First-principles data

Formula; Symmetry; Functional; Result
CsCoCl3; P6_3/mmc; r2SCAN+U+rVV10; "electron density of states mass 17 m_e; effective density of conduction states at 300 K 1.8e+21 per cm³; distance to the next conduction band of its spin 0.00 eV; hole mass 3.2 m_e; hole density of states mass 5.5 m_e; effective density of valence states at 300 K 3.2e+20 per cm³"
W11MoO36; Pmmm; r²SCAN; "electron density of states mass 0.88 m_e; effective density of conduction states at 300 K 2.1e+19 per cm³; distance to the next conduction band 0.02 eV; hole mass 2.4 m_e; hole density of states mass 5.7 m_e; effective density of valence states at 300 K 3.4e+20 per cm³"
KCeTe4; P4/nbm; r2SCAN+rVV10; "electron density of states mass 5.3 m_e; effective density of conduction states at 300 K 3.1e+20 per cm³; distance to the next conduction band of its spin 0.00 eV; distance to the conduction bottom of the other spin 0.12 eV; hole mass 1.6 m_e; hole density of states mass 2.2 m_e"
K2PrErSe4; P2/m; r2SCAN+rVV10; "electron density of states mass 0.98 m_e; effective density of conduction states at 300 K 2.5e+19 per cm³; distance to the next conduction band 0.05 eV; hole mass 0.74 m_e; hole density of states mass 1.3 m_e; effective density of valence states at 300 K 3.8e+19 per cm³"